transition-state theory on ωB97M-V//r2SCAN+rVV10 with a CCSD(T) cluster correction run on H-covered Si(001)-2×1, reaction SnH4(g) + H* → SnH3* + H2(g) (exchange with a surface group; the molecule's Sn atom gives one of its own H atoms to the leaving group, and takes the surface's) at a surface Si atom, 2.36 nm² surface cell (remark: not checked against measurements) finished: base-10 logarithm of the rate constant (s⁻¹) at 800 °C, with the adsorbed state as the initial state = 4.2
transition-state theory on RPBE//r2SCAN+rVV10 run on α-cristobalite SiO2(101) with 4.9 single silanols per nm², etch step (*CH2)(*O)2SiF + HF(g) + H2O(g) → (*O)2SiF2 + *CH3 + H2O(g) (HF breaking the Si-C back bond, with H2O as the proton's relay; CH2 in place of one of the site's O neighbours), 1.63 nm² cell (remark: r2SCAN+rVV10 missed its lab check on barriers) finished: base-10 logarithm of the forward rate constant in s⁻¹ at 25 °C, with the adsorbed state as the initial state = -31.1, base-10 logarithm of the forward rate constant in s⁻¹ at 250 °C, with the adsorbed state as the initial state = -12.8, base-10 logarithm of the forward rate constant in s⁻¹ at 600 °C, with the adsorbed state as the initial state = -3.0
transition-state theory on ωB97M-V//r2SCAN+rVV10 with a CCSD(T) cluster correction run on H-covered Si0.5Ge0.5(001)-2×1, strained to the lattice of Si (−2.0%), reaction H* + H* → H2(g) (recombinative desorption) at the two atoms of one dimer (Si-H and Si-H), 2.36 nm² cell (remark: r2SCAN+rVV10 missed its lab check on barriers; one random arrangement of the alloy) finished: log10(k/s⁻¹) at 400 °C = -8.0, log10(k/s⁻¹) at 600 °C = -3.0, log10(k/s⁻¹) at 800 °C = 0.1, log10(k/s⁻¹) at 1000 °C = 2.2